## NaAlGe (space group P4/nmm), copper dopant on a germanium site, substitution level 1/8
DFT (LDA) results
near-Fermi-level density of states (DOS, window half-width ≈ 0.4 eV): 0.236 states/eV per atom

## TiTaSi2 (space group P-6m2)
DFT-PBEsol results
near-Fermi-level density of states (DOS, window half-width ≈ 0.4 eV): 0.474 states/eV per atom
modulus of rigidity (Hill average): 65.94 GPa
E_Hill: 175.2 GPa
c11: 204.9 GPa
c12: 146.4 GPa
c13: 126.0 GPa